With PET-OMat-S (machine-learned potential), we obtain for HfGaZn [Imma] an E_form of -0.4 eV per atom.
Calculations on RbNa₂Bi [#225] with DFT-r2SCAN yield an E_form of -0.5 eV per atom.
With optB88-vdW, we obtain for Cu₄Zn₂Si₂Se₅S₃ [#1] (remark: doubtful: it includes the strain energy of another functional's geometry) an E_form of -0.5 eV per atom.
With r²SCAN-L, we obtain for GeP [#160] (remark: doubtful: it includes the strain energy of another functional's geometry) an E_form of 0.0 eV per atom. In the lab, GeP (C2/m) shows a formation enthalpy of -21 kJ/mol (298.15 K).
Calculations on In₈P₄As₃Sb [#156] with DFT-HSE06 yield an E_form of -0.3 eV per atom.
Calculations on Ca₂La₄Ge₂ON [#139] with TPSS (remark: doubtful: it includes the strain energy of another functional's geometry) yield an E_form of -1.2 eV per atom.
Calculations on Li₂H₄O₂BrI [#25] with r²SCAN+D3(BJ)-ATM yield an E_form of -1.4 eV per atom.
With DFT (LDA), we obtain for InAlBAs₃ [#8] (remark: doubtful: it includes the strain energy of another functional's geometry) an E_form of -0.1 eV per atom.
Calculations on BaLaZn₂Sb₂ [#164] with DFT-HSE06 (remark: doubtful: it includes the strain energy of another functional's geometry) yield an E_form of -0.8 eV per atom.
With DFT (LDA), we obtain for PbZnS₂ [#31] an E_form of -0.7 eV per atom.
Calculations on RuAl [P4/mmm] with MACE-MPA-0 (machine-learned potential) yield an E_form of -0.7 eV per atom. In the lab, RuAl (Pm-3m) shows a formation enthalpy of -0.64 eV/atom.
Calculations on SrIn₄Bi₂ [#12] with N12 yield an E_form of -0.2 eV per atom.
Calculations on Zn₂Sn [#225] with RPA@r²SCAN yield an E_form of 0.1 eV per atom.
With SevenNet-0 (machine-learned potential), we obtain for Co₃Al₂Si [#123] an E_form of -0.6 eV per atom.
Calculations on Li₃ScAs₂ [#164] with DFT-r2SCAN yield an E_form of -1.1 eV per atom.
With DFT-PBEsol, we obtain for SrMgCu₂ [#160] an E_form of 0.0 eV per atom.
Calculations on IrRh₂Al₃ [#123] with PET-OMAD-S (machine-learned potential) yield an E_form of -1.0 eV per atom.
Calculations on Zn₂SnSiAs₂P₂ [#1] with DFT-HSE06 yield an E_form of -0.3 eV per atom.
With DFT-PBEsol, we obtain for Mg₂AlNO₂ [#36] an E_form of -2.2 eV per atom.
With DFT (LDA), we obtain for Pd2Ag3 [R-3m] (remark: doubtful: it includes the strain energy of another functional's geometry) an E_form of 0.0 eV per atom.
Calculations on Ba₂ZrMnO₆ [#225] with DFT-r2SCAN (remark: not the ground state) yield an E_form of -3.1 eV per atom.
With PBEsol+D3(BJ), we obtain for Zn₂SnSiSb₂P₂ [#1] an E_form of 0.0 eV per atom.
Calculations on ZnHfN₂ [#166] with DFT-PBEsol yield an E_form of -1.0 eV per atom.
With DFT (LDA), we obtain for ZrTaSn₂S₄Se₄ [#12] (remark: doubtful: it includes the strain energy of another functional's geometry) an E_form of -0.8 eV per atom.
With TM, we obtain for InTeS [#63] an E_form of -0.4 eV per atom.
Calculations on ScTiPtGa [#99] with OFR2 yield an E_form of -0.8 eV per atom.
Calculations on Cr₂Ga [#139] with PET-OMat-S (machine-learned potential) yield an E_form of 0.0 eV per atom.
Calculations on Sn₄S₃Se [#139] with DFT (LDA) (remark: doubtful: it includes the strain energy of another functional's geometry) yield an E_form of -0.5 eV per atom.
With SCAN+rVV10, we obtain for NaIrF₆ [#148] (remark: doubtful: it includes the strain energy of another functional's geometry) an E_form of -2.0 eV per atom.
With DFT-r2SCAN, we obtain for MgHfIrAl [#216] an E_form of -0.7 eV per atom.
With DFT-HSE06, we obtain for Ba₂AuAlO₄ [#123] (remark: doubtful: it includes the strain energy of another functional's geometry) an E_form of -2.4 eV per atom.
With DFT-PBEsol, we obtain for BaPt₂Ga₂ [#139] an E_form of -0.8 eV per atom.